First-principles data

tetragonal Pd2Ge(112) slab (space group I4/mmm, no. 139)
functional: r²SCAN
γ_surf: 1.1 J m-2

tetragonal MgGaAl (space group I41/amd, no. 141)
functional: r²SCAN
net magnetization: 0.0 μB/atom

strontium fluorapatite (Sr5(PO4)3F)
functional: G0W0 with spin-orbit coupling
calculated bandgap: 8.5 eV

rhombohedral Hf5Ga2C3 (space group R-3m, no. 166)
functional: r²SCAN
electrical resistivity due to phonon scattering at room temperature in the direction of highest conductivity, calculated with r²SCAN: 15.29 μΩ-cm

orthorhombic SiS (silicon(II) sulfide) (space group Pnma, no. 62), (111)-oriented surface
functional: r2SCAN+rVV10
γ_surf: 0.3 J m-2

monoclinic Cu2In2SiS6 (space group C2, no. 5), temperature: 600, bands: hse06, carriers: holes, doping: 19
functional: strained cells' levels (r2SCAN, without spin-orbit coupling)
deformation potential constant for holes: 1.0 eV

tetragonal Al2GeS (space group I-42d, no. 122)
functional: r2SCANh, of the electrons alone, at long wavelengths
linear birefringence: 0.078
refractive index: 2.909

rhombohedral CuTaO3 (space group R-3c, no. 167)
functional: r2SCANh
net magnetization: 0.0 μB/atom